{"formula": "SnPt2SSe5", "sg": "P3m1", "case": "-2.4% (0001) biaxial strain", "xc": "HSE06+D3", "remark": "doubtful", "calculated electronic band gap [eV]": 0.99}
{"formula": "Sc5AgS8", "sg": "F-43m", "xc": "revPBE0", "calculated electronic band gap [eV]": 3.20}
{"formula": "Al2GaP2As", "sg": "I4mm", "case": "+1.5% (110) biaxial strain", "xc": "DFT-PBEsol", "calculated electronic band gap [eV]": 0.00}
{"formula": "RhAu4", "sg": "Immm", "xc": "DFT-HSE06", "calculated electronic band gap [eV]": 0.00}
{"formula": "Pb2CSn", "sg": "Ama2", "case": "+1.5% (001) biaxial strain", "xc": "DFT-HSE06", "calculated electronic band gap [eV]": 0.00}
{"formula": "scheelite-type BaWO4", "sg": "I41/a", "case": "started as C2/c", "xc": "r2SCAN50", "remark": "doubtful: a label or description may not fit the structure that was computed", "calculated electronic band gap [eV]": 9.51}
{"formula": "NaSrPbNbO6", "sg": "F-43m", "xc": "DD-PBE0", "calculated electronic band gap [eV]": 3.68}
{"formula": "NaF5", "sg": "I41/amd", "xc": "LDA (VWN)", "calculated electronic band gap [eV]": 1.10}
{"formula": "Y4Rh2Co2BC", "sg": "I4/mmm", "case": "uniaxial strain ε = -1% along [001]", "xc": "DFT-HSE06", "calculated electronic band gap [eV]": 0.00}
{"formula": "Cs2HfClBr5", "sg": "I4mm", "xc": "r2SCAN+rVV10", "calculated electronic band gap [eV]": 3.58}
{"formula": "KGe6", "sg": "Cmcm", "xc": "DFT-HSE06", "calculated electronic band gap [eV]": 0.00}
{"formula": "InSiS3", "sg": "P-31m", "case": "+3% uniaxial strain along [1-100], other dimensions held", "xc": "DFT (LDA)", "calculated electronic band gap [eV]": 1.03}
{"formula": "ZnInGaSe3Te", "sg": "P1", "xc": "revM06", "calculated electronic band gap [eV]": 3.42}
{"formula": "Hf3Zr3FeSb2", "sg": "P-62m", "xc": "PBEsol+DMFT", "calculated electronic band gap [eV]": 0.00}
{"formula": "Ti6CoPt", "sg": "I4/mmm", "case": "(001)-plane biaxial strain: +2%, cell clamped out of plane", "xc": "MS-PBEl", "calculated electronic band gap [eV]": 0.00}
{"formula": "TiNb5Si3", "sg": "R3", "xc": "DFT-HSE06", "calculated electronic band gap [eV]": 0.00}
{"formula": "RbKOsO2F4", "sg": "Cm", "case": "at 12 GPa", "xc": "HSEsol", "calculated electronic band gap [eV]": 3.09}
{"formula": "LaYO3", "sg": "R-3", "case": "(11-20)-plane biaxial strain: +1.5%, cell clamped out of plane", "xc": "DFT-HSE06", "calculated electronic band gap [eV]": 5.48}
{"formula": "Li2ScGaSe2Te2", "sg": "P1", "xc": "DFT-PBEsol", "calculated electronic band gap [eV]": 0.95}
{"formula": "GeC", "sg": "R3m", "xc": "DFT-HSE06", "calculated electronic band gap [eV]": 2.89}
{"formula": "HgZn3STe3", "sg": "R3m", "case": "+1.5% (0001) biaxial strain", "xc": "PBE0-1/3", "calculated electronic band gap [eV]": 1.78}
{"formula": "Nb3Ni4", "sg": "I4/mmm", "xc": "BLYP", "calculated electronic band gap [eV]": 0.00}
{"formula": "B-type Sc2O3", "case": "external pressure of 3 GPa", "xc": "HSE12s", "calculated electronic band gap [eV]": 5.66, "expt.": "Sc2O3 (cubic, Ia-3) at ambient pressure: band gap 6.0 eV"}
{"formula": "CdGa3", "sg": "Cmmm", "case": "uniaxial strain ε = +2% along [010]", "xc": "r2SCAN+D4", "calculated electronic band gap [eV]": 0.00}
{"formula": "NbCo3NiAg", "sg": "R3m", "case": "at 4 GPa", "xc": "DFT-r2SCAN", "calculated electronic band gap [eV]": 0.00}
{"formula": "CuNiSn", "sg": "P-62m", "xc": "r2SCAN+rVV10", "calculated electronic band gap [eV]": 0.00}
{"formula": "Rh3Cd2In", "sg": "P4/mmm", "xc": "DFT-HSE06", "calculated electronic band gap [eV]": 0.00}
{"formula": "Hf2Nb2WC5", "sg": "R3m", "xc": "r2SCAN+SOC", "calculated electronic band gap [eV]": 0.00}
{"formula": "CuMo8", "sg": "I4/mmm", "case": "+1.5% strain along [110], no Poisson relaxation", "xc": "MS0", "calculated electronic band gap [eV]": 0.00}
{"formula": "Cd2ZnTe3", "sg": "Immm", "xc": "DFT (LDA)", "calculated electronic band gap [eV]": 0.00}
{"formula": "TiCr2TaC2", "sg": "P63/mmc", "xc": "DFT-PBEsol", "calculated electronic band gap [eV]": 0.00}
{"formula": "AgCu4PtSn2", "sg": "Pmm2", "case": "with the lattice vectors of AgCu4NiSn2", "xc": "DFT-PBEsol", "calculated electronic band gap [eV]": 0.00}